We ran rev-vdW-DF2 on monoclinic SnF₂ (space group #15) and found that its computed energy band gap is 3.33 eV.